First-principles data

calcium aluminum antimonide (Ca3Al2Sb4) in Pnnm, #58 was studied in r²SCAN+rVV10 shifted to the HSE06 gap, where its static index of refraction (electronic only) equals 3.27, its ion-clamped dielectric constant equals 10.7, its 589 nm refractive index equals 4.00, its zero-frequency electronic birefringence Δn(0) equals 0.124, its birefringence at a wavelength of 589 nm equals 0.280 and its direct-transition absorption onset at α = 1 × 10⁴ cm⁻¹ equals 1.27 eV.
SrPdAgAs2 in P4/nmm was studied in r2SCAN, where its ΔE_f equals -0.7 eV atom⁻¹.
Within r2SCAN, CaY2PdO6 in P21/c is found to have an electron effective mass of 3.20 m_0.
Within r²SCAN+U shifted to the HSE06 gap, rubidium cerium magnesium chloride (RbCeMgCl6) in P-31c, #163 is found to have a static index of refraction (electronic only) of 1.55, an ion-clamped dielectric constant of 2.39, a 589 nm refractive index of 1.56, a zero-frequency electronic birefringence Δn(0) of 0.022, a birefringence at a wavelength of 589 nm of 0.023 and an Abbe no. of 62.
Within r2SCAN, strontium plutonium ruthenium oxide (Sr2PuRuO6) in P2_1/c, #14 is found to have a theoretical width of the forbidden gap in the insulating spin sub-band of 2.41 eV.
Y8RhPd2 intermetallic in C2/m, #12 was studied in r2SCAN, where its net magnetization equals 0.0 μB per atom.
Within r2SCAN, CoRuGaAl in F-43m is found to have a 11 component of the elastic stiffness tensor in Voigt notation of 312 GPa, a 12 component of the elastic stiffness tensor in Voigt notation of 123 GPa and a 44 component of the elastic stiffness tensor in Voigt notation of 126 GPa.
Within r2SCAN, Zr2Ru5Si2Sb in P4/mbm, #127 is found to have an avg. Bader vol. (Zr) of 13.3 Å3, an avg. Bader vol. (Ru) of 18.2 Å3, an avg. Bader vol. (Si) of 10.2 Å3 and an avg. Bader vol. (Sb) of 18.1 Å3.
Ni6Cu5Ge in Immm was studied in r2SCAN, where its 450 nm reflectance equals 54 %, its 550 nm reflectance equals 61 %, its 633 nm reflectance equals 64 % and its 650 nm reflectance equals 65 %.
Within r2SCAN, europium tin sulfide (Eu5Sn3S12) in Pmc2_1, #26 is found to have a Bader partial charge averaged over Eu sites of 1.69 e, a Bader partial charge averaged over Sn sites of 1.67 e and a Bader partial charge averaged over S sites of -1.12 e.
La2AsSe in R-3m, #166 was studied in r²SCAN+rVV10, where its volume equals 29 Å^3/atom.
Within r2SCAN, Ba2RhAuGa intermetallic in P4/nmm, #129 is found to have an EFG tensor eigenvalue V_zz for Rh of 3.94 ×10²¹ V/m², a (V_xx − V_yy)/V_zz at the Rh site of 0.00, an EFG tensor eigenvalue V_zz for Ga of 1.97 ×10²¹ V/m², a (V_xx − V_yy)/V_zz at the Ga site of 0.00, an absolute value of eQV_zz/h at the gallium nucleus of 8.14 MHz and a highest NQR transition frequency for Ga of 4.07 MHz.